Q: What does r2SCAN meta-GGA give for Ta5W2 [No. 139]?
A: The ratio of the second-largest to the largest principal plasma energy is 1, the planar-surface α_s is 36 %, the T_vis (daylight, 10 nm thick film) is 26 %, the localized surface plasmon resonance quality factor −ε_1/ε_2 at 633 nm is 0.00, the reflectivity R(λ = 633 nm) is 48 % and the difference in %R between polarizations (λ = 633 nm) is 1 points.

Q: What does r2SCAN meta-GGA give for La4Zn2O [Fd-3m]?
A: The ratio of the second-largest to the largest principal plasma energy is 1, the planar-surface α_s is 36 %, the T_vis (daylight, 200 nm thick film) is 0.00 %, the localized surface plasmon resonance quality factor −ε_1/ε_2 at 555 nm is 0.63, the reflectivity R(λ = 555 nm) is 64 % and the difference in %R between polarizations (λ = 555 nm) is 0 points.

Q: What does r2SCAN+D4 give for SeTeTi [No. 156]?
A: The ratio of the second-largest to the largest principal plasma energy is 1 and the planar-surface α_s is 56 %.

Task: estimate the r2SCAN meta-GGA result for Ca4Ir6O19 [I23] (remark: only rough, in a semimetal).
Answer: ratio of the second-largest to the largest principal plasma energy 1